According to rev-vdW-DF2 in Quantum ESPRESSO on VASP's geometries, a bilayer of GaSe-type GaInS2 (S-Ga-In-S from the bottom) on SnS2 midway between AbC AbbA and AbC BccB stacking (sites lettered from the bottom, anions in capitals, strained to a common lattice) (remark: not checked against measurements) has an energy relative to AbC AbbA stacking of 19.26 meV per unit cell.